With r²SCAN, we obtain for Ir$_\text{Zr}$ in ZrSiO$_4$ [I4$_1$/amd] a nearest-neighbor Ir-O distance (charge state +2) of 1.97 Å, a Δr(Ir) from the lattice site, q = +2 of 0.23 Å, a nearest-neighbor Ir-O distance (charge state +1) of 2.02 Å, a Δr(Ir) from the lattice site, q = +1 of 0.22 Å, a nearest-neighbor Ir-O distance (charge state 0) of 2.00 Å and a Δr(Ir) from the lattice site, q = 0 of 0.46 Å.

Calculations on Ir$_\text{Hf}$ in o-HfO$_2$ [Pca2$_1$] with HSE yield a nearest-neighbor Ir-O distance (charge state +3) of 1.82 Å, a Δr(Ir) from the lattice site, q = +3 of 0.09 Å, a nearest-neighbor Ir-O distance (charge state +2) of 1.85 Å, a Δr(Ir) from the lattice site, q = +2 of 0.32 Å, a nearest-neighbor Ir-O distance (charge state +1) of 1.85 Å and a Δr(Ir) from the lattice site, q = +1 of 0.32 Å.

With HSE, we obtain for Ir$_\text{Y}$ in cubic Y$_2$O$_3$ (8a site, CN = 6 (O), d$_{avg}$ = 2.28 Å) a nearest-neighbor Ir-O distance (charge state +3) of 1.94 Å, a Δr(Ir) from the lattice site, q = +3 of 0.00 Å, a nearest-neighbor Ir-O distance (charge state +2) of 2.00 Å, a Δr(Ir) from the lattice site, q = +2 of 0.00 Å, a nearest-neighbor Ir-O distance (charge state +1) of 2.04 Å and a Δr(Ir) from the lattice site, q = +1 of 0.00 Å.

With DD-RSH-CAM, we obtain for Ir$_\text{Zr}$ in ZrO$_2$ [Pca2$_1$] a nearest-neighbor Ir-O distance (charge state 0) of 1.96 Å, a Δr(Ir) from the lattice site, q = 0 of 0.30 Å, a nearest-neighbor Ir-O distance (charge state -1) of 2.03 Å, a Δr(Ir) from the lattice site, q = -1 of 0.38 Å, a nearest-neighbor Ir-O distance (charge state -3) of 1.99 Å and a Δr(Ir) from the lattice site, q = -3 of 1.04 Å.

Calculations on Ir$_\text{Zn}$ in GaInZnO$_4$ [R3m] with HSE yield a nearest-neighbor Ir-O distance (charge state +3) of 1.83 Å, a Δr(Ir) from the lattice site, q = +3 of 0.21 Å, a nearest-neighbor Ir-O distance (charge state +2) of 1.92 Å, a Δr(Ir) from the lattice site, q = +2 of 0.24 Å, a nearest-neighbor Ir-O distance (charge state +1) of 2.01 Å and a Δr(Ir) from the lattice site, q = +1 of 0.21 Å.

Calculations on Ir$_\text{Ta}$ in B-Ta$_2$O$_5$ with r²SCAN yield a nearest-neighbor Ir-O distance (charge state +4) of 1.79 Å, a Δr(Ir) from the lattice site, q = +4 of 0.16 Å, a nearest-neighbor Ir-O distance (charge state +3) of 1.82 Å, a Δr(Ir) from the lattice site, q = +3 of 0.15 Å, a nearest-neighbor Ir-O distance (charge state +2) of 1.82 Å and a Δr(Ir) from the lattice site, q = +2 of 0.14 Å.